First-principles data

formula; space group; case; theory; remark; formation energy E_f [eV]
Si3C; P3m1; neutral vacant Si site (Vac(Si)) (site 1 of 9), C-rich limit, 36-atom supercell; DFT (LDA); doubtful: it includes the strain energy of another functional's geometry; 0.20
Cs2AgBiF6; Fm-3m; neutral interstitial H (H(i)), 30-site supercell, all Δμ = 0 relative to the elemental phases; DFT-PBEsol; -; 1.49
Ga4Al2N5P; P3m1; neutral vacant Ga site (Vac(Ga)) (site 4 of 4), 36-site supercell, all Δμ = 0 relative to the elemental phases; MACE-MPA-0 (machine-learned potential); -; 5.28
Na2CoAlO4; C2/m; neutral vacant O site (Vac(O)) (next to 2 Al and 1 Co), 32-site supercell, all Δμ = 0 relative to the elemental phases; DFT-PBEsol; -; 5.19
Mg3ZnO4; P-6m2; neutral vacant Mg site (Vac(Mg)) (site 1 of 2), 32-site supercell, all Δμ = 0 relative to the elemental phases; DFT-PBE; -; 7.67
Li2AuCd; Fm-3m; neutral Cd-on-Au antisite (Cd(Au)), 32-site supercell, all Δμ = 0 relative to the elemental phases; DFT-PBE; doubtful: it includes the strain energy of another functional's geometry; 0.94
BiSb3Te6; Cm; neutral vacant Te site (Vac(Te)) (site 3 of 6), 30-site supercell, all Δμ = 0 relative to the elemental phases; PBEsol+D3; doubtful: it includes the strain energy of another functional's geometry; 2.14
CuPt-type Ga2AsSb; -; neutral vacant Sb site (Vac(Sb)), 28-site supercell, all Δμ = 0 relative to the elemental phases; PET-OMAD-S (machine-learned potential); -; 2.06
Hf2Ta3C5; Immm; neutral Ta-on-Hf antisite (Ta(Hf)), 30-site supercell, all Δμ = 0 relative to the elemental phases; DFT-PBE; doubtful: it includes the strain energy of another functional's geometry; 0.75
Th2CeO6; Immm; neutral vacant O site (Vac(O)) (next to 2 Ce and 2 Th), 36-site supercell, all Δμ = 0 relative to the elemental phases; r2SCAN+D3(BJ)-ATM; doubtful: it includes the strain energy of another functional's geometry; 4.33
C54 RuAl2; -; neutral vacant Al site (Vac(Al)), Ru-rich limit, 24-atom supercell; SCAN; doubtful: it includes the strain energy of another functional's geometry; 2.27
SiGe5N8; Pm; neutral vacant Ge site (Vac(Ge)) (site 3 of 5), 28-site supercell, all Δμ = 0 relative to the elemental phases; DFT-PBE; -; 8.74
Ge5Si9; Cm; neutral vacant Ge site (Vac(Ge)) (site 3 of 5), Si-rich limit, 42-atom supercell; DFT-PBE; doubtful; 2.23
Ba2HfO4; I4/mmm; neutral vacant O site (Vac(O)) (next to 1 Hf), 35-site supercell, all Δμ = 0 relative to the elemental phases; MACE-MPA-0 (machine-learned potential); -; 5.50
LiNbO3-type LiTaO3; -; neutral vacant Ta site (Vac(Ta)), 40-site supercell, all Δμ = 0 relative to the elemental phases; MACE-MPA-0 (machine-learned potential); -; 17.42
Ga2AlN3; Imm2; neutral O interstitial, 30-atom cell, from the pure elements; DFT-PBEsol; -; 1.23
In5PAs2Sb2; Cm; neutral Sb-on-As antisite (Sb(As)) (site 2 of 2), 30-site supercell, all Δμ = 0 relative to the elemental phases; DFT-PBEsol; -; 0.33
BN; P-6m2; neutral N interstitial (N(i)), N-rich limit, 36-atom supercell; PET-OMat-S (machine-learned potential); doubtful: it includes the strain energy of another functional's geometry; 4.26
chalcopyrite GaAlP2; -; neutral vacant Al site (Vac(Al)), 32-site supercell, all Δμ = 0 relative to the elemental phases; SevenNet-0 (machine-learned potential); -; 3.35
InAlO3; R32; neutral O interstitial (O(i)), 40-site supercell, all Δμ = 0 relative to the elemental phases; DFT-PBEsol; -; 1.67
SiC; P63mc; neutral Si-on-C antisite (site 1 of 2), under +3.6% of biaxial strain in the (0001) plane, 32-atom cell, Si-rich; DFT-PBE; -; 3.02
GeSi2O6; C2; neutral Si-on-Ge antisite (Si(Ge)), 36-site supercell, all Δμ = 0 relative to the elemental phases; DFT-PBE; doubtful: it includes the strain energy of another functional's geometry; -3.91
WO3; Cmcm; neutral interstitial H (H(i)), 32-site supercell, all Δμ = 0 relative to the elemental phases; DFT-PBE; -; 2.47
Zn4SSeTe2; P-42m; neutral S interstitial (S(i)), 32-site supercell, all Δμ = 0 relative to the elemental phases; DFT (LDA); doubtful: it includes the strain energy of another functional's geometry; 0.26